DFT results

[r²SCAN+rVV10] KMn4AsTe3 in #38: energy of formation = -0.65 eV/atom
[r2SCAN meta-GGA] NaLiBi2O4 in C2: density = 6.80 g/cm³, energy above competing phases = 55 meV/atom, cohesive energy = 3.81 eV/atom
[HSEsol] Li2BaMg2Te4 in #12: theoretical band gap = 2.71 eV
[r²SCAN+rVV10] Cs3SbS2F4 in Cm: net moment = 0.00 μB/atom
[r²SCAN+U] RbMnZrF7 in #63: spin polarisation of a current along its best direction = 0.0 %, largest altermagnetic splitting = 0.00 eV, mean altermagnetic splitting = 0.000 eV
[GGA-PBE] Al2Ta4O13 in #12: energy of formation = -2.88 eV/atom
[r²SCAN+U] Cs3NiSiO5 in #9: net moment = 0.00 μB/atom
[r2SCAN meta-GGA] MnPt3O6 in #65: net moment = 0.00 μB/atom
[GGA-PBE] La2Tb3Mg3 in Pn-3m: volume = 30.3 Å³/atom
[r2SCAN meta-GGA] As8P8Te4 in P-1: electronic permittivity by r2SCAN = 8.10
[HSE06, on the structure from r²SCAN] Hf2SnO6 in #60: electronic permittivity in HSE06 = 4.05
[r2SCAN meta-GGA] MgZrN2 in #123: energy of formation = -1.53 eV/atom